When NiRh3 (space group Pmmm) is calculated with r²SCAN + spin-orbit coupling, the MAE density is 0.043 MJ/m³ and the E_MAE is 0.014 meV per magnetic atom. When Eu5Zr3S12 (space group P-62m) is calculated with DFT (r2SCAN), the mean Bader charge on europium atoms is 1.68 e, the mean Bader charge on zirconium atoms is 2.23 e and the mean Bader charge on sulfur atoms is -1.26 e. We ran G0W0@PBE on Th2Se5 (space group Pbcn) (r²SCAN-relaxed geometry) and found that its theoretical minimum direct energy gap is 1.40 eV. When Sr2AuAl6Si4 (space group R-3m) is calculated with DFT (r2SCAN), the abs(CQ) for Au is 91.8 MHz and the highest pure quadrupole resonance frequency of gold is 45.9 MHz. We ran DFT (r2SCAN) on K2Al2Sb2O7 (space group P-3m1) (300 K) and found that its four-phonon scattering as a percentage of all scattering of heat-carrying phonons is 17 and its coherences' conductivity κC as a percentage of total lattice thermal conductivity is 14. When the aluminum nitride/InxAl1−xN (x = 0.125) interface, pseudomorphic on AlN(0001) is calculated with HSE06 + spin-orbit coupling (remark: this method failed a lab check: barrier for holes), the valence band offset (AlN relative to In0.125Al0.875N) is -0.226 eV. When phosphorus at the tantalum position (PTa) in anosovite-type tantalum(V) nitride (Wyckoff site 8f, x = 0, y = 0.13, z = 0.56, chemical potentials fixed by the decomposition phases) is calculated with r²SCAN with HSE06 band edges, the formation energy E_f of the defect with charge +4 for a Fermi level at the top of the valence band is -1.25 eV and the formation energy E_f of the defect with charge +3 for a Fermi level at the top of the valence band is -0.37 eV. We ran r²SCAN+rVV10 on TlGdSe2 (space group R-3m) and found that its phonon contribution to the Helmholtz free energy (T = 100 K) is 9 meV atom⁻¹. We ran DFT (r2SCAN) on the 193Ir Mössbauer parameters of TiVIr2 (space group Cmcm) and found that its Ir quadrupole splitting is 1.36 mm/s, its electric field gradient Vzz at Ir is 8.55 ×10²¹ V/m² and its ηQ(Ir) is 0.46. When Ca2Zn4GaGe3 (space group P-4m2) is calculated with DFT (r2SCAN), the universal anisotropy index A^U is 1.0. When TaNiIrPt (space group I-4m2) is calculated with DFT (r2SCAN), the electric field gradient Vzz at Ir is 4.53 ×10²¹ V/m², the ηQ(Ir) is 0.00, the abs(CQ) for Ir is 89.3 MHz and the highest pure quadrupole resonance frequency of iridium is 44.7 MHz. When Rh8Ir2Pt (space group C2/m) is calculated with DFT (r2SCAN), the electric field gradient Vzz at Ir is -0.67 ×10²¹ V/m², the ηQ(Ir) is 0.18, the abs(CQ) for Ir is 13.2 MHz, the highest pure quadrupole resonance frequency of iridium is 6.61 MHz, the electric field gradient Vzz at Pt is -0.78 ×10²¹ V/m² and the ηQ(Pt) is 0.59.